formula	symmetry	functional	remark	enthalpy of mixing ΔH_mix with respect to pure R3̄ silicon and R3̄ tin [meV/atom]
SnSi	P1	MACE-MPA-0 (machine-learned potential)	doubtful	143.2